r2SCAN+rVV10 with HSE06 band edges gives RuAl(110) in contact with LaPO4(001) a barrier height ΦBn of 3.03 eV.
r2SCAN+rVV10 with HSE06 band edges predicts that Sn(100) in contact with Sr-terminated SrSnO3(010) has a barrier height ΦBn of 0.25 eV.